transition-state theory on rev-vdW-DF2//r2SCAN+rVV10 predicts that MoOF4 adsorbed on a full inhibitor layer of aniline (bound by aniline → C6H6N* + ½ H2; 2.0 per nm²), less one molecule per cell, on bare W(110) (1.48 nm² cell) (remark: not checked against measurements; with estimated vibrations) has a Arrhenius activation energy of molecular desorption (400 °C) of 4.06 eV, a log10 of the rate constant of molecular desorption in s⁻¹ (250 °C) of -20.7, a log10 of the rate constant of molecular desorption in s⁻¹ (400 °C) of -11.9 and a log10 of the rate constant of molecular desorption in s⁻¹ (550 °C) of -6.4.
scalar-relativistic r2SCAN gives the Kr–Zr pair (neutral atoms, isolated) (lowest electronic state located, positive if the negative end points away from Zr) a dipole moment (0.3 Å apart) of -2.50 D, a dipole moment (0.35 Å apart) of 0.76 D, a dipole moment (0.4 Å apart) of 0.43 D, a dipole moment (0.45 Å apart) of 0.11 D, a dipole moment (0.5 Å apart) of -0.89 D and a dipole moment (0.6 Å apart) of -2.44 D.
r2SCAN on r2SCAN+rVV10 geometries predicts that an N atom (in C4H14N3Zr; bonded to 2 C and Zr; one of 2 alike) of the adsorbed product of the step O-Zr(NMe2)3* + NH3 → O-Zr(NH2)(NMe2)2* + HNMe2 (earlier: Zr(NMe2)4 binds at O-H and loses NMe2 as HNMe2) on α-cristobalite SiO2(101) with 4.9 single silanols per nm² (coverage 0.61 per nm²) (remark: the product may have lower forms) has a Bader charge of N (ground state) of -1.31 e, a Bader charge of N (with the core hole, counting its charge) of -1.21 e, an adsorbate's gain of Bader electrons with the core hole (which overstates the charge transfer) of 0.12 and a range of the initial-state N 1s shifts over the like atoms (highest less lowest) of 0.13 eV.
DFT-HSE06 predicts that the N_{Si} defect in β-silicon nitride (P63/m, hexagonal) (charge 0, spin 1/2, about C1 symmetry, nucleus: Si with 4 N at 1.71 to 1.85 Å, 2.99 Å from the atom with the most spin) (remark: the isotropic part lacks core polarization) has a principal ²⁹Si hyperfine value (smallest in size) of -11.3 MHz, a principal ²⁹Si hyperfine value (middle in size) of -11.5 MHz and a principal ²⁹Si hyperfine value (largest in size) of -16.7 MHz.
harmonic transition-state theory on optB88-vdW//rev-vdW-DF2 predicts that the reaction NHNH* → NHN* + H* on Hf/N-terminated HfN(100) (remark: the same calculation in rev-vdW-DF2 missed its lab check on barriers; the program warned about an electronic state) has a log10 of the forward rate constant in s⁻¹ (200 °C) of 0.7, a log10 of the forward rate constant in s⁻¹ (300 °C) of 2.8, a log10 of the forward rate constant in s⁻¹ (400 °C) of 4.4, a log10 of the backward rate constant in s⁻¹ (300 °C, per site at unit coverages) of 3.6 and a log10 of the reaction probability per collision from the gas (300 °C) of 0.0.
DD-r2SCAN gives the As_{Hf} defect in monoclinic hafnia (N↑ − N↓ equivalent to 0 μB at q = -3 and 1 μB at q = -4) (remark: one charge is never the lowest (negative U); the same atoms are lower as another defect; a lower electronic state was found; it has rearranged away from the named sites; such values missed their lab check) a relaxation energy (charge -3, from the geometry of charge -4) of 3.01 eV.
r2SCAN+rVV10 gives a free-standing (100) film of 4 cation layers cut from body-centred tetragonal (P42/mnm) AlN (orientation given in the axes of a 5.3 × 5.3 × 3.1 Å cell, both faces clean) (remark: not checked against measurements) a mean cation Bader charge in cation layer 1 (counted from the surface, mean of both faces) of 2.39 e and a mean cation Bader charge in cation layer 2 (counted from the surface, mean of both faces) of 2.42 e.
PBEsol on rescaled r2SCAN geometries predicts that an isolated [001] wire in vacuum, 0.82 nm in diameter, of titanium monosilicide (Pnma, orthorhombic) (Ti9Si9 per period, 18 atoms in total) (remark: this method missed its lab check on elements' work functions) has a work function of 4.18 eV.
r2SCAN with semicore states predicts that an In atom (bonded to 6 O at 2.12 to 2.52 Å) in amorphous In-Ga-Zn oxide (In:Ga:Zn = 5:1:6) (defect-free, quenched sample 1) (remark: such values missed their lab check, which had only other elements; a learned potential made the glass) has a quadrupole coupling C_Q of ¹¹⁵In of -216 MHz.
DFT (LDA) predicts that perovskite LaAlO3 ((001) film at +2% biaxial strain, space group Imma, pseudocubic axes a ≤ b, single domain at 0 K and fixed strain) (remark: not checked against measurements) has a permittivity between fields of ±1 MV/cm (normal to the film) of 23.6, a polarization induced by 1 MV/cm (normal to the film) of 2.00 μC/cm² and an energy density stored at 1 MV/cm (normal to the film) of 1.00 J/cm³.
DFT (LDA) predicts that wz-ZnO ((0001) thin film under +3% epitaxial strain, equal biaxial, single domain) (remark: not checked against measurements) has an elastic constant C11 of 212 GPa, an elastic constant C12 of 121 GPa, an elastic constant C13 of 110 GPa, an elastic constant C33 of 175 GPa and an elastic constant C44 of 43 GPa.
DFT-PBEsol gives a Cl atom occupying an Al lattice site in Al3 Y1 (P6_3/mmc) (remark: not checked against measurements) a formation energy relative to that of Cl's most stable site (extreme Al-rich limit, where a native defect costs no energy) of 0.13 eV, a formation energy relative to that of Cl's most stable site (extreme Y-rich limit, where a native defect costs no energy) of 0.00 eV and a formation energy relative to that of Cl's most stable site (chemical potentials midway between their two extremes) of 0.00 eV.
transition-state theory with Eckart tunneling on ωB97M-V//ωB97X-D3(BJ) gives the gas-phase abstraction SiH2(CH3)2 + OH → SiH2(CH2)(CH3) + H2O a log10 of the rate constant in cm³ molecule⁻¹ s⁻¹ (100 °C, high-pressure limit) of -12.8, a log10 of the rate constant in cm³ molecule⁻¹ s⁻¹ (200 °C, high-pressure limit) of -12.6, a log10 of the rate constant in cm³ molecule⁻¹ s⁻¹ (300 °C, high-pressure limit) of -12.5 and a log10 of the rate constant in cm³ molecule⁻¹ s⁻¹ (400 °C, high-pressure limit) of -12.4.
DFT-HSE06 predicts that interstitial H next to interstitial O in InGaZnO4 (P2/m) (with its cations ordered, in its lowest form at each charge) (remark: not checked against measurements) has a lowest principal value of the elastic dipole (positive if it expands the crystal) (charge +1, Fermi level at the valence band top) of 9.4 eV, a middle principal value of the elastic dipole (positive if it expands the crystal) (charge +1, Fermi level at the valence band top) of 14.5 eV and a highest principal value of the elastic dipole (positive if it expands the crystal) (charge +1, Fermi level at the valence band top) of 22.7 eV.
DFT-r2SCAN predicts that the Σ19 [1-10](331) symmetric tilt boundary in CsCl-type RhAl (remark: not checked against measurements) has a work of separation of 2.85 J/m².
DFT-r2SCAN gives polar orthorhombic (Pca21) Hf0.5Zr0.5O2 with Y on 6.25% of the cation sites and compensating vacancies on 1.56% of the O sites (clamped to the polar phase's (001) plane at -3% biaxial strain, in its own lowest orientation, one quasi-random Hf15Zr15Y2O63 cell) (remark: not checked against measurements) a shortest edge of the pseudocubic cell of 4.915 Å, a middle edge of the pseudocubic cell of 5.120 Å and a longest edge of the pseudocubic cell of 5.338 Å.
LC-ωPBE-D3(BJ)/SMD//B3LYP-D4 predicts that Si–Ge bond cleavage in SiH(SiH3)2-GeH3 (a cluster model of SiGe) by HF in aqueous solution (with 3 extra explicit water molecules and 1 M etchant, via an associative route) (remark: this method missed its lab check; no saddle was found, so a constrained structure stands in for it; in ωB97M-V/SMD it lies below a neighboring minimum, so is no barrier from that side) has a Gibbs energy of the second transition state relative to the separated reactants (Si-Ge breaks, 25 °C) of 118.7 kJ/mol.
scalar-relativistic LDA gives the Nb–Cd pair (neutral atoms, isolated) (ΔE = E_pair − ΣE_atom, lowest electronic state identified) (remark: not checked against measurements) an interaction energy (0.3 Å apart) of 11485.8 eV, an interaction energy (0.35 Å apart) of 7894.2 eV, an interaction energy (0.4 Å apart) of 5442.3 eV, an interaction energy (0.45 Å apart) of 3857.8 eV, an interaction energy (0.5 Å apart) of 2832.2 eV and an interaction energy (0.6 Å apart) of 1627.2 eV.
DFT (LDA) predicts that lanthanum-doped wurtzite Al0.75Sc0.25N (12.5% of cation sites) (unstressed, disorder represented by a single Al30Sc12La6N48 quasirandom cell) (remark: the same calculation in HSE06 missed its lab check) has a computed band gap (counting any defect levels) of 2.34 eV.
DFT-PBEsol predicts that the Ruddlesden-Popper phase Sr2ZrO4 ((001) film at -2% biaxial strain, space group Pbca, the ideal Ruddlesden-Popper cell's axes a ≤ b, single domain at 0 K and fixed strain) (remark: not checked against measurements) has a mean static permittivity of 24.9, a static permittivity normal to the film of 15.1, a static permittivity along a of 29.7, a static permittivity along b of 29.7 and a static permittivity along c of 15.1.
HISS gives a Si dangling bond (backed by two Ge and one O) with added S near the interface of HfO2/SiO2 on Si0.75Ge0.25(001) strained to Si (0.4 Å into the Si0.75Ge0.25 from interface 4, lower (001) face of Si0.75Ge0.25 against SiO2) (remark: one site in one model; the site was built around H, so may be tight; a lower structure may be missing; not checked against measurements) a binding energy (positive if bound) relative to a free S atom (charge 0 before and after) of 3.75 eV, a binding energy (positive if bound) relative to a free S atom (charge -1 before and after) of 4.72 eV, a binding energy (positive if bound) relative to a free S atom (Fermi level at the VBM of Si0.75Ge0.25) of 3.68 eV, a binding energy (positive if bound) relative to a free S atom (Fermi level at mid-gap of Si0.75Ge0.25) of 4.27 eV and a binding energy (positive if bound) relative to a free S atom (Fermi level at the CBM of Si0.75Ge0.25) of 4.72 eV.
PBE0-D3(BJ)//ωB97X-D3(BJ) predicts that gaseous TeOCl (name: chlorooxotellurium) (remark: this method's mean absolute error is over its lab check's limit; a ground state's spin is unsure) has an adiabatic electron affinity of 2.12 eV.
PBEsol on rescaled r2SCAN geometries predicts that nitrogen trapped by the aluminum vacancy in copper dialuminide (I4/mcm, tetragonal) (remark: not checked against measurements) has a log10 of the vacancies per host atom needed to trap half of the N (100 °C) of -4.0, a log10 of the vacancies per host atom needed to trap half of the N (400 °C) of -2.6 and a log10 of the vacancies per host atom needed to trap half of the N (800 °C) of -1.9.
CCSD(T)//ωB97X-D3(BJ) predicts that the gas-phase dissociation AlCl(OtBu) → Al(OtBu) + Cl (remark: not checked against measurements) has a bond dissociation energy at 0 K of 2.94 eV.
transition-state theory on optB88-vdW//r2SCAN+rVV10 predicts that the reaction OH* + Hacac → acac* + H2O (Hacac = acetylacetone (enol)) on a-WO3 with 4.1 OH/nm² (W native oxide model) (1.46 nm² slab cell, gas phase at 10 Pa) (remark: r2SCAN+rVV10 missed its lab check on sticking probabilities; one patch of a glass that a learned potential made; other bonds change too; with estimated vibrations) has a log10 of the reverse rate constant in s⁻¹ (250 °C) of 10.1.
RPBE//r2SCAN+rVV10 predicts that the removal of one surface atom as H2O(g) on rearranged, otherwise bare β-Ga2O3(010) slab with H adatoms at an areal density of 20.4 nm⁻² (lateral cell area of 1.37 nm²) (remark: not checked against measurements; a rebuilt layer, which a real surface needn't reach; an upper bound) has a removal energy (at the easiest site found, with any ligands taken from the surface) of 0.28 eV.
DFT-r2SCAN predicts that an In atom (neighbours O at 2.10, 2.14, 2.18, 2.19 and 2.28 Å; nearest metal Ga at 2.97 Å; 5.08 Å from the defect) at an O vacancy (charge +1; the missing O was bonded to 1 In and 2 Ga; nearest metals In at 1.6 Å, Ga at 2.6 Å, Ga at 3.1 Å, Zn at 3.3 Å and Ga at 3.4 Å) in amorphous 1:4:1 indium-gallium-zinc oxide (remark: a learned potential made the glass; this form is never the stable one in HSE06) has a net s spin on the atom (in its PAW sphere) of 0.002 electrons, a net p spin on the atom (in its PAW sphere) of 0.000 electrons and a net d spin on the atom (in its PAW sphere) of 0.000 electrons.
ωB97M-V/SMD//B3LYP-D4 with 12 explicit outer waters gives the complexation equilibrium [Co(H2O)6]²⁺ + F⁻ ⇌ [CoF(H2O)5]⁺ + H2O in water (remark: this method missed its lab check; the method's mean absolute error on like measurements is 1.8 log units) a log10 of the binding constant at 25 °C of 3.7 and a standard Gibbs energy of reaction at 25 °C of -20.9 kJ/mol.
rev-vdW-DF2//PBE0-D3(BJ) predicts that the gas-phase reaction Ir(EtCp)(CO)2 → Ir(CO)2 + EtCp (remark: not checked against measurements; spin-orbit coupling is treated only roughly) has a reaction enthalpy at 298 K of 383.0 kJ/mol.
r2SCAN-D4//ωB97X-D3(BJ) predicts that the gas-phase electron-impact dissociative ionization CoOI2 + e⁻ → I⁺ + CoOI + 2e⁻ (remark: not checked against measurements; includes a large, rough spin-orbit shift; a ground state's spin is unsure; an electronic state is unsure) has a thermochemical threshold energy at 0 K of 11.27 eV.
r2SCAN+rVV10 gives SiH2(NEt2)2 adsorbed on bare anatase TiO2(101) (molecularly adsorbed at 0.52 per nm²) (remark: not checked against measurements; partly dissociated, with a bond stretched by over 18%; at best metastable, as a reacted form is lower in r2SCAN+rVV10) an adsorption energy (negative if bound) of -1.33 eV.
rev-vdW-DF2//r2SCAN+rVV10 gives TiCl4 adsorbed on fluorinated α-Al2O3(1-102), with 8.2 terminal F and 8.2 bridging F per nm² (coverage 0.82 per nm², intact) (remark: not checked against measurements; the surface is metastable, as it has a lower form; at best metastable, as a reacted form is lower in r2SCAN+rVV10; a bond of the surface opens) an adsorption energy (negative if bound) of -1.30 eV.